PBE run on tetragonal Cd4YSbO4 (P4/mmm) finished: elastic modulus C44 = 29.63 GPa
MACE-MPA-0 (machine-learned potential) run on CrTaNb4N6 (P3m1) finished: elastic modulus C44 = 34.79 GPa, ν (Hill average) = 0.361